r2SCAN+U predicts that Co2GdBaO5 in P4/mmm has a closest Co–O contact distance of 1.97 Å, a closest Gd–O contact distance of 2.42 Å and a closest Ba–O contact distance of 2.75 Å.
r2SCAN+rVV10 with HSE06 band edges gives O on P's site in CuP10 in P-1 (site 2i at 0.25 0.91 0.55, in the growth that favours it most) a ΔE_f(q = +1) with the Fermi energy at the VBM of 1.13 eV, a ΔE_f(q = 0) with the Fermi energy at the VBM of 2.17 eV and a ΔE_f(q = -1) with the Fermi energy at the VBM of 3.34 eV.